Calculated properties

| Crystal | Space group | Method | Density ρ [g cm⁻³] | Signed distance to the hull of all other phases (positive above) [meV atom⁻¹] | Atomisation energy per atom [eV atom⁻¹] |
|---|---|---|---|---|---|
| Cs4NaPbNS3 | P1 | r2SCAN | 3.89 | 60 | 3.01 |